{"compound": "second transition state in the aqueous cleavage of the Ge-Ge bond of Ge(OGeH3)(GeH3)2-GeH3 (a cluster model of germanium under its native oxide) by water", "system": "3 further explicit waters, in pure water, associative path; at this point: Ge-Ge breaks", "method": "ωB97M-V/SMD//B3LYP-D4", "Ge-Ge Wiberg bond order (bond to the leaving group)": 0.19, "intrinsic atomic orbital charge on the central Ge [e]": 0.82, "intrinsic atomic orbital charge on the leaving Ge [e]": -0.34}
{"compound": "first transition state in the aqueous cleavage of the Ge-Ge bond of Ge(OH)3-GeH3 (a cluster model of germanium) by water (helped by NH3)", "system": "3 further explicit waters, etchant at 1 mol/L, associative path; at this point: Ge-O forms and H transfer", "method": "ωB97M-V/SMD//B3LYP-D4", "Ge-Ge Wiberg bond order (bond to the leaving group)": 0.90, "intrinsic atomic orbital charge on the central Ge [e]": 1.33, "intrinsic atomic orbital charge on the leaving Ge [e]": 0.24, "Ge-O Wiberg bond order (forming bond)": 0.34}
{"compound": "first intermediate in the aqueous cleavage of the Ge-Ge bond of Ge(OH)3-GeH3 (a cluster model of germanium) by HF with H3O⁺", "system": "3 further explicit waters, etchant at 1 mol/L, its parts already together, associative path; at this point: adduct", "method": "ωB97M-V/SMD//B3LYP-D4", "Ge-Ge Wiberg bond order (bond to the leaving group)": 0.91, "intrinsic atomic orbital charge on the central Ge [e]": 1.36, "intrinsic atomic orbital charge on the leaving Ge [e]": 0.34, "Ge-F Wiberg bond order (new bond)": 0.55}
{"compound": "the transition state in the aqueous oxidation of the Ge-Ge bond of Ge(GeH3)(OH)2-GeH3 (a cluster model of germanium) by Br2", "system": "3 further explicit waters, etchant at 1 mol/L, one-step oxidation; at this point: 2 Ge-Br bonds form, Ge-Ge breaks and Br-Br breaks", "method": "ωB97M-V/SMD//B3LYP-D4", "Ge-Ge Wiberg bond order (bond to the leaving group)": 0.69, "intrinsic atomic orbital charge on the central Ge [e]": 0.96, "intrinsic atomic orbital charge on the leaving Ge [e]": 0.21, "Ge-Br Wiberg bond order (forming bond)": 0.16}
{"compound": "aqueous Ge(OGeH3)2(GeH3)-GeH3", "system": "before any attack on the bond shown by the dash", "method": "ωB97M-V/SMD//B3LYP-D4", "Ge-Ge Wiberg bond order (bond to the leaving group)": 0.93, "intrinsic atomic orbital charge on the central Ge [e]": 0.91, "intrinsic atomic orbital charge on the leaving Ge [e]": 0.26, "HOMO energy [eV]": -8.860, "LUMO energy (may be a diffuse state) [eV]": 0.987}